Calculated properties

gaseous MoH2Cl3⁻, triplet, anion of: trichlorodihydridomolybdenum
functional: ωB97M-V//ωB97X-D3(BJ)
remark: the singlet is spin-contaminated, so the true gap may differ much
S–T gap E_singlet − E_triplet (without ZPVE): 0.26 eV